DFT results

compound	symmetry	system	theory	remark	result
clean (110) surface of RuAl	-	C atom (bonded to H and 2 C) of intact adsorbed aniline, coverage 1.00 per nm²	PBEsol ΔSCF on r²SCAN+rVV10 geometries	not checked against measurements	core-level C 1s binding-energy shift (relative to C bonded to H and 2 C in gaseous aniline, 1.39 and 1.40 Å from its heavy neighbours, after adding the adsorbate-free surface's work function) -0.75 eV
In on Si's site in free-standing monolayer MoSi2N4	-	-	dielectric-dependent range-separated hybrid r²SCAN	-	most stable charge with Fermi level in mid gap -1 e; highest stable charge 0.00 e; lowest stable charge -1 e
gaseous CH3CF3	-	name: 1,1,1-trifluoroethane	binary-encounter-Bethe (BEB) theory on Hartree-Fock orbitals with an ωB97M-V threshold	not checked against measurements	electron energy at the peak of the ionization cross section 110 eV
clean Mo(110)	-	thiophene adsorbed, 1.12 nm² cell, gas at 10 Pa	transition-state theory on rev-vdW-DF2//r²SCAN+rVV10	this method missed its lab check on desorption	log10 of the equilibrium fractional coverage by the intact molecule, ignoring reactions (250 °C) 0.0
bare NiAl(110)	-	reacted SiCl4 (split into Cl3Si (on Al and Ni) and Cl (on Al and Ni)), coverage 1.08 per nm²	r²SCAN on r²SCAN+rVV10 geometries	other products may be lower	work function with the adsorbate 5.07 eV
Si-N cleavage by F⁻(aq) + NH4⁺(aq) in Si(NH2)3-NHSiH3 (SiN cluster model)	-	3 further explicit waters, etchant at 1 mol/L, its parts already together, associative path	ωB97M-V/C-PCM//B3LYP-D4	this method missed its lab check; the change with temperature is unreliable; probably overstates the barrier, as another protonated group would leave first; ωB97M-V's Si-N barriers are far below those from measured etch rates	log10 of the Eyring rate per bond in s⁻¹ (80 °C, 1 mol/L of preassociated etchant) 2.1
clean W(110)	-	reaction [C5H4N]* + Mo(CO)6 → [C5H4N]Mo(CO)5* + CO at a full inhibitor layer of pyridine (bound by pyridine → C5H4N* + ½ H2; 4.7 per nm²), less one molecule per cell,, 1.48 nm² cell	rev-vdW-DF2//r²SCAN+rVV10	not checked against measurements; from a constrained structure, not a true saddle; other bonds change too; the top may be a constrained point on the way into the layer	transition-state energy (relative to the separated reactants) 0.95 eV
the gas-phase oxidative addition Ru(CO)4 + SiH2Cl2 → Ru(SiH2Cl)Cl(CO)4	-	-	ωB97X-D3(BJ)	-	activation entropy at 298 K and 1 bar (from separated reactants, singlet path) -180.3 J/(mol K); zero-point contribution to the activation enthalpy (from separated reactants, singlet path) 3.2 kJ/mol
CaAl2	Fd-3m, #227	aluminum vacancy (VAl)	PBEsol + dilute-defect thermodynamics with r²SCAN vibrations	the same calculation in r2SCAN missed its lab check on diffusion in compounds	log10 of the equilibrium concentration per lattice site at 400 °C (stoichiometric crystal) -8.8; log10 of the equilibrium concentration per lattice site at 400 °C (0.2 at.% excess Al) -10.9; log10 of the equilibrium concentration per lattice site at 400 °C (0.2 at.% excess Ca) -6.4
fluorinated wurtzite ZnO(10-10), with 11.9 F per nm²	-	O atom (in CHO2; bonded to C, and to Zn of the surface) of reacted HCOOH (split into CHO2 (on Zn) and H (on O)), coverage 0.75 per nm²	PBEsol ΔSCF on r²SCAN+rVV10 geometries	not checked against measurements; the surface is metastable, as it has a lower form; other products may be lower	core-level O 1s binding-energy shift (relative to O bonded to C in gaseous HCOOH) -0.27 eV
bare buckled-dimer Ge(100), p(2×2) cell, following chlorine adsorption to 1.6 × 10¹⁴ cm⁻²	-	1.28 nm² cell	r²SCAN+rVV10	from a provisional projection	mean ICOHP of the intact back bonds to Ge before the modification (surface Ge bonded to 1 Cl of the added atoms) -4.86 eV; mean ICOHP of the intact back bonds to Ge after the modification (surface Ge bonded to 1 Cl of the added atoms) -4.91 eV
gas-phase silylation Pt(MeCp)(CH3)3 + Si2H6 → Pt(MeCp)(SiH3)(CH3)2 + SiH3CH3	-	-	transition-state theory with Eckart tunneling on PW6B95-D3(BJ)//ωB97X-D3(BJ)	not checked against measurements; part of the path wasn't followed, so the barrier may be higher; a far lower saddle may exist	log10 of the rate constant in cm³ molecule⁻¹ s⁻¹ (100 °C, high-pressure limit) -38.0; log10 of the rate constant in cm³ molecule⁻¹ s⁻¹ (200 °C, high-pressure limit) -33.4; log10 of the rate constant in cm³ molecule⁻¹ s⁻¹ (300 °C, high-pressure limit) -30.4; log10 of the rate constant in cm³ molecule⁻¹ s⁻¹ (400 °C, high-pressure limit) -28.3